Within DFT-PBEsol, Rb$_{2}$SiF$_{6}$ (rubidium silicofluoride) (Fm$\bar{3}$m, cubic) (uniaxial strain ∥ [111]: +1%) is found to have a lowest optical phonon frequency at Γ (imaginary shown as negative) of 63.69 cm⁻¹, an ε$_{∞}$ (isotropic average) of 1.945, a polarization-averaged long-wavelength refractive index of 1.395 and an optical anisotropy Δn (n$_{e}$ − n$_{o}$) of 0.000. Experimentally, unstrained Rb2SiF6 (Fm-3m) has a refractive index of 1.3534 (at 589 nm).

GaSb$_{3}$N$_{4}$ (P$\bar{4}$3m, cubic) was studied in DFT-PBE, where its lowest optical phonon frequency at Γ (imaginary shown as negative) equals -237.0 cm⁻¹.

HfPtS$_{2}$Se$_{2}$ (Pm, monoclinic) (+4.5% [010]/[100] shear strain) was studied in PET-OMAD-S+D3(BJ) (machine-learned potential), where its lowest optical phonon frequency at Γ (imaginary shown as negative) equals 76.74 cm⁻¹.

trigonal tellurium (P3$_{1}$21, trigonal) (under biaxial strain of +3% in the (0001) plane, other dimensions fixed) was studied in PBEsol+D3, where its lowest optical phonon frequency at Γ (imaginary shown as negative) equals 70.28 cm⁻¹.

Within PET-OMat-S (machine-learned potential), hexagonal diamond Sn (P63/mmc) (-3% biaxial strain in the (11-20) plane) is found to have a lowest optical phonon frequency at Γ (imaginary shown as negative) of 25.79 cm⁻¹.

Within DFT-PBEsol, wurtzite zinc telluride (P6$_{3}$mc, hexagonal) (under biaxial strain of +3% in the (0001) plane, other dimensions fixed) is found to have a lowest optical phonon frequency at Γ (imaginary shown as negative) of 40.84 cm⁻¹.

Within DFT (LDA), the barium magnesium germanide BaMgGe (F$\bar{4}$3m, cubic) is found to have a lowest optical phonon frequency at Γ (imaginary shown as negative) of 151.1 cm⁻¹.

Within PBE+D3(BJ), montroydite (HgO) (Pnma) is found to have a lowest optical phonon frequency at Γ (imaginary shown as negative) of 35.41 cm⁻¹ and an ε$_{∞}$ (isotropic average) of 6.152.